First-principles data

Formula; Space group; Case; lab value; Functional; Result
tetragonal Ru2Ge3; -; -; band gap 0.34 eV (tetragonal (high-temperature), high-temperature phase, from resistivity, resistivity vs temperature); HSE06 hybrid DFT; calculated band-gap energy 0.77 eV
InSb-I; -; under uniaxial strain of +2% in the [110] direction, other dimensions fixed; unstrained InSb (sphalerite, F-43m): band gap 0.17 eV (300 K, direct); HSE06 hybrid DFT; calculated band-gap energy 0.18 eV
Pt5SnP; P4/mmm; -; -; HSE06 hybrid DFT; mean density of states in a window of roughly ±0.2 eV centred on EF 0.284 states/eV per atom
Zn2Ga2S5; P-3m1; -; -; rVV10; bulk modulus B0 48 GPa